Calculated properties

| Formula | Space group | System | Theory | Remark | Result |
|---|---|---|---|---|---|
| In-Ga-O in the amorphous phase (In:Ga at. ratio 1:1) | - | O vacancy (charge +1) | HSE06 on r2SCAN geometries | not checked against measurements; a learned potential made the glass; such forms are almost never the stable ones; some sites may ionize in a larger cell; some sites aren't minima in HSE06 | site-averaged root-mean-square width of the overall ESR hyperfine envelope from In, Ga and H nuclei (27 sites) 231.3 mT; total In, Ga and H hyperfine broadening of the ESR signal (1σ), lowest of 27 sites 48.1 mT; SD of the complete ESR hyperfine pattern from In, Ga and H (maximum of 27 sites) 819.3 mT; spread in overall ESR rms width from combined In, Ga and H hfs (1σ over 27 sites) 205.8 mT |
| zinc-blende AlAs | F-43m | Ag migration by the interstitial mechanism, path: the lowest for long-range travel, charge +1 | r2SCAN | a rival form or path lies close; not checked against measurements | migration barrier at a hydrostatic volumetric strain of -1.5% 0.323 eV; migration barrier at a hydrostatic volumetric strain of +1.5% 0.260 eV; activation energy for migration in the most favorable orientation, (001) biaxial strain of -2% 0.341 eV; activation energy for migration in the most favorable orientation, (001) biaxial strain of +2% 0.256 eV; migration energy at -1% strain under uniaxial stress along [110], most favorable orientation 0.290 eV; migration energy at +1% strain under uniaxial stress along [110], most favorable orientation 0.270 eV |
| the reaction Pt(CH3)2(cod)* + O* → Pt(cyclo[CH2CH2CHCHCH2CHCHCH])(CH3)2* + OH* on Pt(111) | - | cod: 1,5-cyclooctadiene | harmonic transition-state theory on RPBE//rev-vdW-DF2 | an adsorbate's ring lies on the surface, and has nearly left its metal | log10 of the reverse rate constant in s⁻¹ at 300 °C, per site at unit coverages 1.4 |
| hydroxylated monoclinic HfO2(-111), with 2.3 terminal OH and 2.3 bridging OH per nm² | - | Hf atom (in C6H17HfN3; bonded to 3 N and C, and to 2 O of the surface) of the adsorbed product of the step O-Hf(NMe2)3* + O → O-Hf(NMe2)2(NMeCH2)* + OH (earlier: Hf(NMe2)4 binds at O-H and loses NMe2 as HNMe2), coverage 0.76 per nm² | r2SCAN+rVV10 | the product may have lower forms | shortest Hf–N bond 2.06 angstrom; max. Hf-N bond distance 2.25 angstrom; Hf-C bond distance 2.50 angstrom; distance from Hf to the nearest surface O atom 1.93 angstrom; largest Hf(adsorbate)–O(surface) bond distance 2.20 angstrom; vertical offset Δz from the highest non-H atom of the pre-adsorption surface 0.9 angstrom |
| cubic BN | No. 216 | vanadium incorporated on the boron sublattice, charge 0, spin 1, about Td symmetry, nucleus: V with 4 N at 1.83 Å, part of the defect and with the most spin | HSE06 | not checked against measurements | eQV_zz/h (⁵¹V) 0.00 MHz |
| α-cristobalite SiO2(101) with 4.9 single silanols per nm² | - | band of the symmetric C-H stretch of CH3 bonded to Si (3 modes per cell) at the reacting site after the step Hf-O-H* + SiMe3(NMe2) → Hf-O-SiMe3* + HNMe2 (earlier: HfCl4 binds at O-H and loses Cl as HCl, then H2O replaces the grafted group's Cl with OH, releasing HCl (three times)), 1.6 nm² cell | r2SCAN+rVV10 | the product may have lower forms | d_avg of the bonds involved in the stretching mode 1.095 angstrom; Cartesian interatomic force constant along the bond 30.0 eV/Å² |
| zircon-type HfSiO₄ | - | vacancy–fluorine complex (V_Hf–F_O), charge -1, C1 symmetry, local vibrational mode: the 3rd highest of 3 found about its light atoms, in a phonon gap | r2SCAN | its lab check passed, but had no case like this; may lie within the host's longitudinal optical band | change in harmonic vibrational frequency upon ¹⁸O labeling of the ¹⁶O atom of the defect -8.0 cm^-1 |
| Ti-doped 4H-SiC (P6₃mc, 3.0×10²¹ cm⁻³, 6.25% of C sites substituted) | - | dopants: neutral and periodic, site: quasi-cubic, neighbors: 4 Si, lattice: undoped r2SCAN, site symmetry: m, SOC: off | r2SCAN | not checked against measurements; the structure may be peculiar to so small a cell | calculated E_g between filled and empty bands (doped supercell, sampled k-points) 0.150 eV |
| gas-phase dissociative ionization e⁻ + Se(OH)(OtBu) → Se(OH)⁺ + OtBu + 2 e⁻ | - | - | ωB97M-V//ωB97X-D3(BJ) | not checked against measurements | reaction threshold energy from thermochemistry at 0 K 11.60 eV |
| amorphous indium gallium zinc oxide with an atomic ratio of In:Ga:Zn = 1:4:1 | - | Ga atom (bonded to 5 O; 3.86 Å from the defect) at an O vacancy holding one H (charge -1; as H on metal; the missing O was bonded to 1 In, 2 Ga and 1 Zn; nearest metals Zn at 2.1 Å, In at 2.2 Å, Ga at 2.2 Å, Ga at 2.8 Å and Zn at 3.1 Å) | HSE06 on r2SCAN geometries | such values missed their lab check; a learned potential made the glass; it may ionize in a larger cell; metals trap two of the electrons, and in HSE06 such forms are almost never as stable as charge +1 | ⁷¹Ga quadrupolar coupling constant C_Q -22.2 MHz |
| a shorted capacitor of wurtzite Al0.67Sc0.33N (0001) on Pt(111) and under Hf-ended HfN(111) | - | 8 cation planes thick, ordered alloy with zigzag chains of the rarer cation, fcc Pt and rock-salt HfN strained to fit the film, abrupt single-domain model, polarized away from the top interface | r2SCAN+rVV10 | not checked against measurements | P_⊥ (E = 0, mid-film structure, vs. layered hexagonal) 112.9 μC/cm²; electric displacement field (D) at the film midplane 116.8 μC/cm²; out-of-plane strain at the film center relative to bulk with the same in-plane lattice parameters 0.7 %; bulk value of the average out-of-plane cation–anion polar shift 0.50 angstrom |
| rhombohedral AlLaO₃ | No. 167 | vacancy–nitrogen complex (V_O–N_O), most favourable atomic arrangement for each defect charge | r2SCAN | rough, as the host's stress is far from linear; its two charges lie on unlike sites or axes; not checked against measurements | pressure coefficient of ε(+1/0) − E_V -1 meV/GPa; pressure coefficient of the depth of the (+1/0) charge transition level below the conduction band edge -5 meV/GPa |
| Al diffusion along the Σ3 (110) twist grain boundary in bcc Mo | - | - | r2SCAN | this method missed its lab check | segregation energy from the energetically most favorable site in bulk molybdenum (negative if exothermic) 0.02 eV |
| OH/H-terminated AlN(10-10) (one OH on each surface Al, one H on each surface N) | - | band of the umbrella of CH3 bonded to N (6 modes per cell) at the reacting site after the step O-H* + Hf(NMe2)4 → O-Hf(NMe2)3* + HNMe2, supercell cross-section 0.9 nm² | PBEsol | the product may have lower forms | harmonic vibrational frequency (intensity-weighted average) 1373 cm^-1 |
| amorphous indium gallium zinc oxide with an atomic ratio of In:Ga:Zn = 3:1:1 | - | In atom (bonded to 5 O and 1 H; to 5 O without the defect; 1.93 Å from the defect) at an O vacancy with one H 3.9 Å away (charge +1; as H on metal; the missing O was bonded to 1 In and 3 Zn; the metals nearest to the vacant site are Zn at 2.0 Å, Zn at 2.1 Å, Zn at 2.4 Å, In at 2.5 Å and In at 3.0 Å) | HSE06 on r2SCAN geometries | such values missed their lab check, which had only other elements; a learned potential made the glass | quadrupole coupling constant C_Q of ¹¹⁵In 273 MHz |
| vacant Ga site holding 3 added H near the interface between amorphous SiO₂ and the amorphous InGaZnO₄ beneath it | - | 2.6 Å from interface 1 on the amorphous InGaZnO₄ side | r2SCAN | one site in one model; a metastable level in HSE06; the glass itself may hold the carrier; includes a wider rearrangement of the stack; the same calculation in HSE06 missed its lab check | +2/+1 CTL referenced to the VBM of amorphous InGaZnO₄ 1.28 eV |
| tetragonal MoSi₂ | No. 139 | lanthanum incorporated on the molybdenum sublattice, chemical potentials bounded by the elemental phases or spontaneous vacancy formation, competing compounds not considered | PBEsol on r2SCAN geometries | not checked against measurements; may not be converged with the cell's size | defect formation energy of dissolved La, Mo-rich chemical potentials, bulk La reference 6.59 eV; defect formation energy of dissolved La, Si-rich chemical potentials, bulk La reference 4.79 eV |
| amorphous InGaZnO₄ with a surface OH density of 6.9 nm⁻² | - | band of the antisymmetric deformation of CH3 bonded to C (mixed with the scissor of CH2 bonded to C and N; 4 modes per cell) at the reacting site before the step O-H* + O-SiH2(NEt2)* → (O)2SiH2* + HNEt2 (earlier: SiH2(NEt2)2 binds at O-H and loses NEt2 as HNEt2), supercell cross-section 1.2 nm² | r2SCAN+rVV10 | such values missed their lab check in r2SCAN+rVV10; one small patch, and a learned potential made the glass | harmonic vibrational frequency (intensity-weighted average) 1476 cm^-1; harmonic freq. (deuterated, H → D) 1064 cm^-1 |
| OH on β-Si₃N₄(0001) with 6.0 Cl and 6.0 NH per nm² | - | coverage 0.67 per nm², reacted: its O on 1 Si, Cl came loose from the slab, and in the surface 1 Si-Cl bond opened | RPBE-D3//r2SCAN+rVV10 | not checked against measurements; other products may be lower | reaction energy for chemisorption from the gas, with reaction at the surface (negative = exothermic) -1.50 eV |
| hydroxylated α-Al₂O₃(0001) with 15.3 bridging OH/nm² | - | reaction O-H* + Ni(acac)2 → O-Ni(acac)* + Hacac (first ligand exchange), periodic surface cell, 1.37 nm² | HSE06-D3(BJ)//r2SCAN+rVV10 | r2SCAN+rVV10 missed its lab check on barriers; a spin crossing wasn't calculated | transition-state energy relative to the separated reactants -1.02 eV; ΔE‡_rev (adsorbed products) 0.35 eV |
| In-Ga-O in the amorphous phase (In:Ga at. ratio 2:1) | - | O atom (bonded to 3 In; 3.15 Å from the defect) at an O vacancy holding one H (charge -1; as H on metal; the missing O was bonded to 2 In and 1 Ga; nearest metals Ga at 1.9 Å, In at 2.1 Å, In at 2.3 Å, In at 3.2 Å and Ga at 3.3 Å) | HSE06 on r2SCAN geometries | such values missed their lab check; a learned potential made the glass; metals trap two of the electrons, and in HSE06 such forms are almost never as stable as charge +1 | C_Q(¹⁷O) 3.38 MHz |
| gaseous V(SiH3)3⁻ | - | quartet, rearranged, anion of: tris(silyl)vanadium | ωB97X-D3(BJ) | - | shortest V–Si interatomic distance 2.555 angstrom |
| O on N's site with added H near the interface of pseudomorphic Al0.25Ga0.75N on GaN(0001) | - | 4.2 Å into the GaN from interface 1, the Ga face, (0001), of GaN against Al0.25Ga0.75N | HSE06 | one site in one model; a metastable level; the passivant doesn't stay bonded at the defect; this method missed its lab check | (+1/0) charge transition level above the VBM of GaN 1.35 eV |
| solid Cd(C6H12N2)(Me)2 (C6H12N2 has SMILES C1CN2CCN1CC2) | - | molecular crystal, space group Pnma, 4 formula units per primitive cell | r2SCAN-D4//rev-vdW-DF2 | the same calculation in rev-vdW-DF2 missed its lab check on differences between like compounds; melting and decomposition are ignored; this method overstates metal-organics' vapor pressures, on average over tenfold; a very soft mode may overstate the entropy and pressure | log10(p_vap/Pa) at 25 °C -2.7; log10(p_vap/Pa) at 75 °C -0.1; log10(p_vap/Pa) at 125 °C 1.9; log10(p_vap/Pa) at 175 °C 3.4; equilibrium sublimation temperature at p = 1 Torr 405 K |
| A-La₂O₃ | - | interstitial cobalt atom | r2SCAN with HSE06 band edges | a lower state may be missing; the carriers may be the host's own; a charge may not be stable; a further charge may be stable | most positive thermodynamically stable charge state 5 e |
| Ni substituting for Al at the coincidence interface of RuAl(110) with Si-terminated 3C-SiC(111) | - | one solute atom per 1.64 nm², matched at 13:20 surface cells, rotated by 16.1°, SiC strained by 0.8% and -1.3% | r2SCAN | not checked against measurements; an idealized interface, with no sites tried inside the SiC | solute segregation energy to the energetically preferred site from a substitutional site in bulk RuAl (negative if bound) -0.81 eV |
| Al-O bond scission in Al(OH)₂(H₂O)-OSi(OH)₃ (Al silicate cluster model) by H₂O₂ in water without O-O bond cleavage | - | plus 3 explicit H2O, etchant conc. 1 M, route beginning with attachment of the incoming group to the metal | ωB97M-V/SMD//B3LYP-D4 | this method missed its lab check; includes the metal's uptake of water; the metal may hold too few waters; forms with a further bridge, which can be much lower, were left out | TS4 Gibbs energy ΔG referenced to the separate reactants at 25 °C (Al–O bond rupture) 40.0 kJ/mol |
| gaseous ZnCl2(PH3) | - | name: dichloro(phosphine)zinc | G0W0@ωB97X-D3(BJ)//ωB97X-D3(BJ) | - | BE of occupied level 1 (levels counted from the highest, degeneracies grouped) 10.6 eV |
| MgO | - | vacancy–scandium complex (V_O–Sc_Mg), charge +1, atom: Mg with 5 O at 2.06 to 2.14 Å, 2.1 Å from the defect | HSE06 ΔSCF on r2SCAN geometries | such values missed their lab check, which had only other elements; the frozen core may make Mg's shifts 10 to 20% too large | Mg 2p binding energy shift with respect to the pristine bulk 0.07 eV |
| Ti substituting for Si close to the interface of SiO₂ with the polar 4H-SiC surfaces | - | 1.3 Å into the amorphous SiO2 from interface 2, the C face, (000-1), of 4H-SiC against SiO2, at a site bonded to 1 C + 3 O | HISS | one site in one model; shallow levels aren't counted | stable charge state at the VBM of 4H-SiC 0.00 e; stable charge state for E_F at the 4H-SiC conduction band minimum -1 e |
| gaseous HfCl3(NEt2) | - | name: trichloro(diethylamido)hafnium | G0W0@ωB97X-D3(BJ)//ωB97X-D3(BJ) | not checked against measurements | BE of occupied level 1 (levels counted from the highest, degeneracies grouped) 9.3 eV; BE of occupied level 2 (levels counted from the highest, degeneracies grouped) 11.5 eV; BE of occupied level 3 (levels counted from the highest, degeneracies grouped) 11.5 eV; BE of occupied level 4 (levels counted from the highest, degeneracies grouped) 11.9 eV; BE of occupied level 5 (levels counted from the highest, degeneracies grouped) 11.9 eV; BE of occupied level 6 (levels counted from the highest, degeneracies grouped) 12.3 eV |
| a 6-layer stack of MoS2 in AbA BcB AbA BcB CaC BcB stacking | - | sites lettered from the bottom, anions in capitals | r2SCAN+rVV10 | not checked against measurements | energy of the valence band top at the Gamma point measured from the vacuum level above -5.502 eV; proportion of the valence-band-edge state localised in layer 1 from the bottom 1 %; proportion of the valence-band-edge state localised in layer 2 from the bottom 7 %; proportion of the valence-band-edge state localised in layer 3 from the bottom 17 %; proportion of the valence-band-edge state localised in layer 4 from the bottom 33 %; proportion of the valence-band-edge state localised in layer 5 from the bottom 34 % |